{"compound": "(CH₃)₃CNH₂* → CH₃C(CH₂)(CH₃)NH₂* + H* on Rh(111) already carrying 7.9 × 10¹⁴ NH/cm²", "system": "1.01 nm² surface supercell", "method": "RPBE//rev-vdW-DF2", "remark": "the layer rearranges into a higher form than its reference, and a lower one may exist; it binds differently on the clean surface", "transition-state destabilization relative to the clean surface, both energies referenced to the gas (positive = less stable) [eV]": 2.43}